Simulation summary

* Ba2AlBiAs (P2_1/m, no. 11): r²SCAN+rVV10 ρλ along the worst axis 313 ×10⁻¹⁶ Ω m²
* CaPd2Bi3 (Pmc2_1, no. 26): r²SCAN+rVV10 ρλ along the worst axis 41.1 ×10⁻¹⁶ Ω m²